Task: estimate the r2SCAN result for Al2MgSiO6 (space group #146) (temperature: 300, grain: 20).
Answer: lattice thermal conductivity in its best direction at 300 K by the Boltzmann equation in r2SCAN 24.83 W/(m K), mean lattice thermal conductivity with one isotope of each element at 300 K by the Boltzmann equation in r2SCAN 24.42 W/(m K), share of the heat-carrying phonons' scattering that is by four-phonon collisions at 300 K by the Boltzmann equation in r2SCAN 2.5 %, free path beyond which half of the heat is carried at 300 K by the Boltzmann equation in r2SCAN 55.0 nm, lattice thermal conductivity along a at 300 K by the Boltzmann equation in r2SCAN 24.83 W/(m K) and lattice thermal conductivity along b at 300 K by the Boltzmann equation in r2SCAN 24.83 W/(m K)